First-principles data

PdSeO3 (C2/m, #12) / r²SCAN+rVV10 / nearest-neighbour bond length d(Se–O) 1.68 Å / nearest-neighbour bond length d(Pd–O) 2.01 Å
SnTi4O10 (P-1, #2) / r2SCAN / nearest-neighbour bond length d(Ti–O) 1.87 Å / nearest-neighbour bond length d(Sn–O) 2.04 Å
BaTeF6 (Fdd2, #43) / r2SCAN / nearest-neighbour bond length d(Te–F) 1.90 Å / nearest-neighbour bond length d(Ba–F) 2.59 Å
PbSr2O4 (Pbam, #55) / r2SCAN / nearest-neighbour bond length d(Pb–O) 2.12 Å / nearest-neighbour bond length d(Sr–O) 2.52 Å
Ca2NbVO6 (P21/c) / r²SCAN+U / nearest-neighbour bond length d(Nb–O) 1.97 Å / nearest-neighbour bond length d(V–O) 1.98 Å / nearest-neighbour bond length d(Ca–O) 2.35 Å
Ti3Se2 (I4/mmm, #139) / r²SCAN+rVV10 / nearest-neighbour bond length d(Ti–Se) 2.58 Å
Al8CoZn3O16 (P-4m2, #115) / r²SCAN+U / nearest-neighbour bond length d(Al–O) 1.91 Å / nearest-neighbour bond length d(Zn–O) 1.95 Å / nearest-neighbour bond length d(Co–O) 1.96 Å
stannite CuZn2InS4 (I-42m) / r2SCAN / nearest-neighbour bond length d(Cu–S) 2.30 Å / nearest-neighbour bond length d(Zn–S) 2.34 Å / nearest-neighbour bond length d(In–S) 2.48 Å
NiNbAs2 (Pnma, #62) / r2SCAN / nearest-neighbour bond length d(Ni–As) 2.37 Å / nearest-neighbour bond length d(Nb–As) 2.62 Å
TiLa3As5 (P63/mcm, #193) / r2SCAN / nearest-neighbour bond length d(Ti–As) 2.63 Å / minimum As–As interatomic distance 2.98 Å / nearest-neighbour bond length d(La–As) 3.01 Å
CsTaP2O8 (C2/m, #12) / r2SCAN / nearest-neighbour bond length d(P–O) 1.48 Å / nearest-neighbour bond length d(Ta–O) 1.94 Å / nearest-neighbour bond length d(Cs–O) 3.17 Å
Ba3Sc2MoO9 (P-3m1) / r2SCAN / nearest-neighbour bond length d(Mo–O) 1.93 Å / nearest-neighbour bond length d(Sc–O) 2.02 Å / nearest-neighbour bond length d(Ba–O) 2.87 Å